Simulation summary

DFT-LDA gives the (0001) surface plane of trigonal Co2Ga2Sn [P-3m1] (t_film = 4.9 Å) (remark: doubtful: it includes the strain energy of another functional's geometry) a surface energy of 1.66 J/m².
DFT (PBEsol) predicts that the (110) surface plane of Heusler Au2HoIn (t_film = 4.9 Å) has a mean distance to the nearest neighbour of 2.898 Å, a distance between the film's outermost nuclei of 2.505 Å and a shortest distance between two atoms of 2.893 Å.
HSE06 hybrid DFT gives the (010) surface plane of orthorhombic Ag2Al3Cu7 [Imm2] (t_film = 11.1 Å) a calculated band gap of 0.00 eV.
PET-OMAD-S (machine-learned potential) gives the (001) surface plane of orthorhombic In4IrLa [Pmma] (t_film = 7.4 Å) a surface energy of 0.80 J/m².
DFT (PBEsol) gives a (11-20)-cut slab of PdRh (~10 Å thick) a lattice constant a of 4.687 Å, a lattice constant b of 8.858 Å, a mean distance to the nearest neighbour of 2.615 Å and a height between the outermost atoms of 8.106 Å.
r2SCAN meta-GGA gives InAlBP3 [Imm2] a hole mass (harmonic mean over directions) of 0.274 m_e, a shear modulus (Hill average) of 54.05 GPa, a Young's modulus (Hill average) of 136.5 GPa, a Poisson's ratio (Hill average) of 0.263 and a Vickers hardness (empirical estimate) of 8.161 GPa.
BEEF-vdW gives trigonal Al3Co2 [P-3m1] a volume of 13.7 Å³ per atom.
r2SCAN meta-GGA gives tin substituting for iron (SnFe) in cubic FeSi [Pm-3m] (1 out of 16) a density of states within about 0.4 eV of the Fermi level of 0.399 states/eV per atom, a spin polarisation near the Fermi level of 36.31 %, a net spin moment of the cell of 1.931 μB and a largest spin moment on one atom of 0.860 μB.